First-principles data

We ran DFT (r2SCAN) on the (110) surface of CaLaCuGa (F-43m) (5.1 Å film) and found that its surface energy is 0.8 J/m2. We ran DFT (r2SCAN) on the (10-10) surface plane of PtNi<sub>3</sub> (R-3m) (d<sub>slab</sub> = 4.5 Å) and found that its net moment is 0.8 μB/atom. When YNi<sub>3</sub>Cu<sub>9</sub> (P-1) is calculated with r2SCAN+rVV10, the density of states within about 0.4 eV of the Fermi level is 0.503 states/eV per atom. We ran hybrid DFT (HSE06) on a (001) film of CrPd4 (about 8 Å thick, with V for the outermost Cr) (remark: doubtful) and found that its work function is 4.7 eV. We ran DFT (LDA) on a Sn atom occupying an As lattice site (Sn<sub>As</sub>) in La<sub>5</sub>In<sub>2</sub>As (I4/mcm) (on 1 of 4 sublattice sites) (remark: doubtful: it includes the strain energy of another functional's geometry) and found that its substitution energy is 0.7 eV. We ran optB86b-vdW on a sheet of MgI2 (P3m1) (4 layers) and found that its electron affinity is 3.0 eV. We ran r2SCAN+SOC on the (100) surface of MgRuGa (Amm2) (6.3 Å film) and found that its work function is 4.3 eV. When MoNi<sub>14</sub>Ge (P4/mmm) is calculated with DFT (r2SCAN), the density of states within about 0.4 eV of the Fermi level is 1.011 states/eV per atom, the spin polarisation near the Fermi level is -54.20 % and the largest spin moment on one atom is 0.899 μB. When the (100) surface of rutile CrO2 (P42/mnm) (11.0 Å film) is calculated with vdW-DF-cx, the net moment is 0.7 μB/atom. When a Cd atom occupying a Pd lattice site (Cd<sub>Pd</sub>) (11-fold site) in Pd<sub>2</sub>Si (P31m) (on 1 of 18 sublattice sites) is calculated with r2SCAN+rVV10, the substitution energy is 1.1 eV. We ran BEEF-vdW on TiMnO<sub>4</sub> (P2/c) (remark: not the ground state) and found that its largest spin moment on one atom is 2.686 μB. When Fe (P6/mmm) is calculated with DFT (PBEsol) (remark: doubtful), the lattice constant a is 3.882 Å, the lattice constant c is 2.371 Å, the density is 8.992 g/cm³, the mean distance to the nearest neighbour is 2.284 Å and the mean distance from Fe to its 11 nearest neighbours is 2.452 Å. In the lab, Fe (α, bcc, Im-3m) shows a density of 7.85 g/cm³ (293 K). When ZnReF6 (R-3) is calculated with DFT (r2SCAN), the largest spin moment on one atom is 1.787 μB. When TiTaMoRu (F-43m) is calculated with HSE12s, the density of states within about 0.4 eV of the Fermi level is 0.619 states/eV per atom. We ran DFT (LDA) on the (101) surface of Ba3Mg2 (P4/mmm) (8.4 Å film) (remark: doubtful: it includes the strain energy of another functional's geometry) and found that its surface energy is 0.5 J/m2. We ran r2SCAN+SOC on the (11-20) surface plane of TaWCN (P-6m2) (d<sub>slab</sub> = 7.3 Å) and found that its density of states within about 0.2 eV of the Fermi level is 0.493 states/eV per atom. When the (101) surface plane of ZnSe (P4<sub>2</sub>/mnm) (d<sub>slab</sub> = 10.4 Å) is calculated with HSEsol, the ionization energy is 6.4 eV. In experiments on ZnSe (phase not stated), the ionisation energy is 6.82 eV (photothreshold). We ran DFT (LDA) on trigonal silver fulminate (AgNCO) (R-3) (remark: doubtful: it includes the strain energy of another functional's geometry) and found that its energy of formation is 0.3 eV/atom. When the (100) surface plane of Sr<sub>4</sub>PbS<sub>5</sub> (I4/mmm) (d<sub>slab</sub> = 6.3 Å) is calculated with HISS, the electron affinity is 3.5 eV. We ran MACE-MPA-0 (machine-learned potential) on the (110) surface plane of Co<sub>2</sub>PtNiAl<sub>2</sub> (P4mm) (d<sub>slab</sub> = 3.9 Å) and found that its surface energy is 1.9 J/m2. When Ba<sub>3</sub>Si<sub>2</sub>As<sub>4</sub> (C2/c) is calculated with hybrid DFT (HSE06), the theoretical smallest direct gap is 1.461 eV. When a neutral Ti-site vacancy (V<sub>Ti</sub>) (site 3 of 3) in TaTi<sub>5</sub>C<sub>4</sub>Si<sub>2</sub> (P-3m1) (pure-element reservoirs, 48-atom supercell) is calculated with mBEEF (remark: doubtful: it includes the strain energy of another functional's geometry), the defect formation energy is 7.7 eV. When a neutral Mo-site vacancy (V<sub>Mo</sub>) in WMoSe<sub>4</sub> (R3m) (24-atom supercell) is calculated with r2SCAN+rVV10, the mean outward shift of the defect site's first shell of neighbours is -0.041 Å and the largest shift of a host atom is 0.050 Å. When CaPt2Ga2 (I4/mmm) is calculated with DFT (LDA), the density of states within about 0.2 eV of the Fermi level is 0.439 states/eV per atom. We ran DFT (r2SCAN) on a S atom occupying a N lattice site (S<sub>N</sub>) in α-Li<sub>3</sub>N (on 1 of 8 sublattice sites) (remark: doubtful) and found that its change in volume per atom is 6.812 %. When Sc3SbSe2 (C2/c) is calculated with DFT (PBEsol), the volume is 21 Å³/atom. We ran SevenNet-0 (machine-learned potential) on the (010) surface plane of Hf<sub>2</sub>CoSn (P2<sub>1</sub>/m) (d<sub>slab</sub> = 7.2 Å) and found that its surface energy is 1.5 J/m2. We ran optB88-vdW on a neutral W-on-Ta antisite in TaWGeSi3 (P4mm) (24-atom cell) and found that its density of states within about 0.4 eV of the Fermi level is 0.244 states/eV per atom. We ran r2SCAN+rVV10 on a Ga atom occupying a Cd lattice site (Ga<sub>Cd</sub>) in CdHgTe<sub>2</sub> (I-42d) (on 1 of 8 sublattice sites) (remark: doubtful) and found that its substitution energy is 0.7 eV. When Sn<sub>2</sub>Si<sub>4</sub>CGe<sub>5</sub> (R3) is calculated with PET-OMat-S (machine-learned potential), the elastic constant C44 is 38.09 GPa, the Poisson's ratio (Hill average) is 0.249, the Vickers hardness (empirical estimate) is 6.216 GPa, the longitudinal speed of sound in a polycrystal is 5.162 km/s, the transverse speed of sound in a polycrystal is 2.985 km/s and the elastic Debye temperature is 353.6 K. We ran r2SCAN+SOC on Sr<sub>4</sub>Pt<sub>2</sub>Cd<sub>6</sub>Al<sub>7</sub>Ga (I-42m) (remark: doubtful: it includes the strain energy of another functional's geometry) and found that its energy of mixing from Sr2PtCd3Ga4 and Sr2PtCd3Al4 in the P-4m2 structure is -0.806 meV/atom. We ran DFT (PBEsol) on Au substituting for Ni in CuNiP (F-43m) (1 in 8) and found that its density of states within about 0.4 eV of the Fermi level is 0.576 states/eV per atom.